Simulation summary

With LDA, we obtain for a sheet of Zr2PS2 (R-3m, #166) (layer count 1) a calculated energy gap of 0.00 eV.

Calculations on Ir4Bi3AsS4 (R3) with evGW0@PBEsol yield a calculated energy gap of 1.35 eV.

Calculations on Ca2PtO4 (Pbam, #55) with HSE06 yield a calculated energy gap of 2.86 eV.

With r2SCAN+SOC, we obtain for the (110) face of ScTe (P4/nmm, #129) (film thickness 14.1 Å) a calculated energy gap of 0.00 eV.

With PBEsol, we obtain for CdZn4S2Se3 (Imm2) a calculated energy gap of 1.15 eV.

With HSE06, we obtain for the (010) face of TiV6Mo5 (Cmmm, #65) (film thickness 12.9 Å) a calculated energy gap of 0.00 eV.

Calculations on the (110) face of W4Mo3 (C2/m, #12) (film thickness 4.3 Å) with HSE06 yield a calculated energy gap of 0.00 eV.

With HSE06, we obtain for LaAsS (Pnma, #62) a calculated energy gap of 0.00 eV.

With r2SCAN, we obtain for the (100) surface of CdHg2Zn2Te5 (C2) (10.0 Å film) a calculated energy gap of 1.56 eV.

Calculations on the (100) surface of Zr2Ni2Sb (P4/mbm) (10.2 Å film) with HSEsol yield a calculated energy gap of 0.00 eV.

With HSE06, we obtain for the (001) face of Ni3Ge4 (C2/m, #12) (film thickness 14.0 Å) a calculated energy gap of 0.00 eV.

As measured, CePt4In (F-43m) has a band gap of 0 eV (cubic, a metal, no gap). Calculations on CePt4In (F-43m, #216) with r2SCAN yield a calculated energy gap of 0.00 eV.

Calculations on the (100) face of SrRuGe3 (I4mm, #107) (film thickness 13.3 Å) with HSE06 yield a calculated energy gap of 0.00 eV.

With WC, we obtain for the (001) face of VCr3 (Cmcm, #63) (film thickness 8.1 Å) a calculated energy gap of 0.00 eV.

Calculations on K4Mg4As2BiSb (I4mm, #107) with r2SCAN+SOC yield a calculated energy gap of 1.07 eV.

Calculations on Si2GeN4 (P2_1/m, #11) with rSCAN yield a calculated energy gap of 4.25 eV.